Simulation summary

trigonal AlAg2La3 (P-3m1) by GGA-PBEsol → elastic modulus C33 93.26 GPa, elastic modulus C44 14.86 GPa, ħω_p (directional average) 3.085 eV, Drude ħω_p (ab-plane component) 3.041 eV, bare c-axis plasma frequency ωp,c 3.173 eV, (ρλ)_avg over directions 17.39 10⁻¹⁶ Ω m²
trigonal AlGa4InAs6 (P3m1) by GGA-PBEsol → elastic modulus C33 146.2 GPa, elastic modulus C44 29.93 GPa, Poisson's ratio (Hill) 0.262, empirically predicted hardness HV 5.679 GPa, longitudinal acoustic velocity (polycrystalline average) 4.779 km s⁻¹, shear sound speed (polycrystalline) 2.713 km s⁻¹
BaSr2Lu4O9 (R3) by GGA-PBEsol → elastic modulus C33 240.7 GPa, elastic modulus C44 43.77 GPa, highest phonon frequency at q = 0 for the cell used in the calculation 682.0 cm^-1, ΔE_mix vs. R3 Ba3Lu4O9 and R3 Sr3Lu4O9 -10.21 meV/atom, Poisson's ratio (Hill) 0.301, longitudinal acoustic velocity (polycrystalline average) 5.063 km s⁻¹
tetragonal NiRh2ZnC (P4/mmm) by HSE → elastic modulus C33 375.7 GPa, elastic modulus C44 76.77 GPa, Poisson's ratio (Hill) 0.309, longitudinal acoustic velocity (polycrystalline average) 6.238 km s⁻¹, shear sound speed (polycrystalline) 3.281 km s⁻¹, ΘD (elastic) 478.9 K
tetragonal Cu2Mg2Ba (I4/mmm) by GGA-PBEsol → elastic modulus C33 63.95 GPa, elastic modulus C44 19.95 GPa, ħω_p (directional average) 4.894 eV, Drude ħω_p (ab-plane component) 4.792 eV, bare c-axis plasma frequency ωp,c 5.090 eV, (ρλ)_avg over directions 13.42 10⁻¹⁶ Ω m²
Rb2HfCl4Br2 (I4/m) by GGA-PBEsol → elastic modulus C33 14.55 GPa, elastic modulus C44 4.85 GPa, Poisson's ratio (Hill) 0.287, longitudinal acoustic velocity (polycrystalline average) 2.032 km s⁻¹, shear sound speed (polycrystalline) 1.110 km s⁻¹, ΘD (elastic) 117.8 K
tetragonal HgLi2SiSe4 (I-4) by GGA-PBEsol → elastic modulus C33 48.04 GPa, elastic modulus C44 19.84 GPa, Poisson's ratio (Hill) 0.331, longitudinal acoustic velocity (polycrystalline average) 3.318 km s⁻¹, shear sound speed (polycrystalline) 1.669 km s⁻¹, ΘD (elastic) 193.4 K
tetragonal IrRuBaGe2 (I-4m2) by HSE → elastic modulus C33 78.35 GPa, elastic modulus C44 57.66 GPa, Poisson's ratio (Hill) 0.181, longitudinal acoustic velocity (polycrystalline average) 4.116 km s⁻¹, shear sound speed (polycrystalline) 2.569 km s⁻¹, ΘD (elastic) 306.6 K
BaRu2BGe2 (P4/mmm) by GGA-PBEsol → elastic modulus C33 87.39 GPa, elastic modulus C44 59.23 GPa, ħω_p (directional average) 3.412 eV, Drude ħω_p (ab-plane component) 3.540 eV, bare c-axis plasma frequency ωp,c 3.141 eV, (ρλ)_avg over directions 21.54 10⁻¹⁶ Ω m²
tetragonal SnHf2Sb3 (P-4m2) by GGA-PBEsol → elastic modulus C33 201.7 GPa, elastic modulus C44 36.88 GPa, Poisson's ratio (Hill) 0.284, longitudinal acoustic velocity (polycrystalline average) 4.019 km s⁻¹, shear sound speed (polycrystalline) 2.209 km s⁻¹, ΘD (elastic) 257.2 K
rhombohedral Nb3N2 (R-3c) by GGA-PBEsol → elastic modulus C33 446.6 GPa, elastic modulus C44 146.3 GPa, Poisson's ratio (Hill) 0.297, longitudinal acoustic velocity (polycrystalline average) 7.560 km s⁻¹, shear sound speed (polycrystalline) 4.060 km s⁻¹, ΘD (elastic) 586.6 K
trigonal WNbS3Te (P3m1) by HSE06+D3(BJ) → elastic modulus C33 102.2 GPa, elastic modulus C44 18.73 GPa, Poisson's ratio (Hill) 0.240
rhombohedral AlMg3Ba2 (R-3m) by GGA-PBEsol → elastic modulus C33 49.44 GPa, elastic modulus C44 16.01 GPa, Poisson's ratio (Hill) 0.252, longitudinal acoustic velocity (polycrystalline average) 3.796 km s⁻¹, shear sound speed (polycrystalline) 2.186 km s⁻¹, ΘD (elastic) 232.1 K
tetragonal PtCaGeSi2 (I4mm) by HSE → elastic modulus C33 180.7 GPa, elastic modulus C44 51.03 GPa, Poisson's ratio (Hill) 0.311, longitudinal acoustic velocity (polycrystalline average) 5.030 km s⁻¹, shear sound speed (polycrystalline) 2.636 km s⁻¹, ΘD (elastic) 333.2 K
Li2InAlTe4 (I-4) by HSE12 → elastic modulus C33 42.51 GPa, elastic modulus C44 19.68 GPa, highest phonon frequency at q = 0 for the cell used in the calculation 329.8 cm^-1, Poisson's ratio (Hill) 0.295, longitudinal acoustic velocity (polycrystalline average) 3.261 km s⁻¹, shear sound speed (polycrystalline) 1.760 km s⁻¹
hexagonal Al2Rh3Ba (P6/mmm) by GGA-PBEsol → elastic modulus C33 183.2 GPa, elastic modulus C44 65.08 GPa, ħω_p (directional average) 5.115 eV, Drude ħω_p (ab-plane component) 3.541 eV, bare c-axis plasma frequency ωp,c 7.309 eV, (ρλ)_avg over directions 13.50 10⁻¹⁶ Ω m²
tetragonal Al5Ni4Ti (P4/mmm) by GGA-PBEsol → elastic modulus C33 214.3 GPa, elastic modulus C44 126.7 GPa, Poisson's ratio (Hill) 0.282, longitudinal acoustic velocity (polycrystalline average) 6.915 km s⁻¹, shear sound speed (polycrystalline) 3.810 km s⁻¹, ΘD (elastic) 544.4 K
tetragonal Au2PSe4 (I-42m) by GGA-PBEsol → elastic modulus C33 57.55 GPa, elastic modulus C44 11.64 GPa, Poisson's ratio (Hill) 0.397, longitudinal acoustic velocity (polycrystalline average) 2.470 km s⁻¹, shear sound speed (polycrystalline) 1.020 km s⁻¹, ΘD (elastic) 118.7 K
BaBiPO6 (P312) by GGA-PBEsol → elastic modulus C33 122.0 GPa, elastic modulus C44 35.08 GPa, Poisson's ratio (Hill) 0.320, longitudinal acoustic velocity (polycrystalline average) 5.078 km s⁻¹, shear sound speed (polycrystalline) 2.611 km s⁻¹, ΘD (elastic) 356.9 K
rhombohedral SnBaKRbI6 (R3) by GGA-PBEsol → elastic modulus C33 13.93 GPa, elastic modulus C44 5.22 GPa, highest phonon frequency at q = 0 for the cell used in the calculation 107.2 cm^-1, ΔE_mix vs. R3 K2BaSnI6 and R3 Rb2BaSnI6 1.344 meV/atom, Poisson's ratio (Hill) 0.381, longitudinal acoustic velocity (polycrystalline average) 2.202 km s⁻¹
tetragonal Al4GaTi5 (P4/mmm) by GGA-PBEsol → elastic modulus C33 183.3 GPa, elastic modulus C44 119.2 GPa, Poisson's ratio (Hill) 0.250, longitudinal acoustic velocity (polycrystalline average) 7.058 km s⁻¹, shear sound speed (polycrystalline) 4.076 km s⁻¹, ΘD (elastic) 538.6 K
tetragonal GaCuSe2 (P42/m) by GGA-PBEsol → elastic modulus C33 46.26 GPa, elastic modulus C44 0.88 GPa, Poisson's ratio (Hill) 0.326, longitudinal acoustic velocity (polycrystalline average) 1.861 km s⁻¹, shear sound speed (polycrystalline) 0.945 km s⁻¹, ΘD (elastic) 106.3 K [lab value: GaCuSe2 (chalcopyrite, I-42d): Debye temperature 262 K (calorimetric, 0 K value, low-temperature specific heat)]
tetragonal Al4PAsSb2 (P-4m2) by DFT-LDA → elastic modulus C33 101.4 GPa, elastic modulus C44 47.76 GPa, Poisson's ratio (Hill) 0.261, empirically predicted hardness HV 5.747 GPa, longitudinal acoustic velocity (polycrystalline average) 5.518 km s⁻¹, shear sound speed (polycrystalline) 3.138 km s⁻¹
LaRhGe (I41md) by GGA-PBEsol → elastic modulus C33 163.0 GPa, elastic modulus C44 11.55 GPa, ħω_p (directional average) 2.296 eV, Drude ħω_p (ab-plane component) 2.235 eV, bare c-axis plasma frequency ωp,c 2.414 eV, (ρλ)_avg over directions 26.78 10⁻¹⁶ Ω m²